Computed values

Hg1 Se2 Y3 (space group No. 71) | r2SCAN meta-GGA | net spin moment: 0.00 μ_B/atom
Ag1 Ga1 Mg1 Te3 (100) surface (space group No. 8) | r2SCAN meta-GGA (remark: may be polar) | surface energy γ: 0.36 J/m²
Pr1 Sb1 Te1 (space group No. 129) | r2SCAN meta-GGA | volume: 30.7 Å^3/atom
KPd4Tl6 (space group I-42m) | r2SCAN meta-GGA | net spin moment: 0.00 μ_B/atom
Ba2HfO4 (space group I4/mmm) | r²SCANh | ε∞: 3.91 | lowest optical phonon frequency at Γ: 87 cm^-1 | wavenumber of the highest vibrational mode at the Brillouin zone center with TO–LO splitting: 649 cm^-1
Be1 Cd1 Se2 (space group No. 122) | HSE06 hybrid DFT | computed minimum direct energy gap: 2.77 eV
Ca1 Mn2 O6 Sn1 (space group No. 4) | r²SCAN+U | shear modulus μ: 91 GPa | E-modulus: 235 GPa
Ga1 Te1 Y2 (space group No. 63), temperature: 300, mass of: Ga, mass: 27.0 | Boltzmann equation in the hybrid HSE06, with Ga's mass set to 27 (remark: without scattering by electrons; metallic, and in good metals electrons carry most of the heat; the lattice part leaves out scattering by electrons, so may be too high) | orientationally averaged κph at T = 300 K from the BTE with HSE06 force constants and an artificial mass for one element: 8.16 W/mK | largest eigenvalue of the κl tensor at 300 K (Peierls–Boltzmann equation, HSE06, mass of one species rescaled): 10.49 W/mK | lattice thermal conductivity along the least conductive direction at 300 K (BTE, HSE06, atomic mass of one element changed): 3.96 W/mK | κph along the most conductive direction divided by κph along the least conductive at 300 K (Peierls–Boltzmann equation, HSE06, one element's mass artificially changed): 2.65 | average κL without isotope scattering at 300 K (HSE06 BTE, one element's mass modified): 8.30 W/mK | a-axis lattice thermal conductivity at 300 K (BTE, HSE06, atomic mass of one element modified): 10.49 W/mK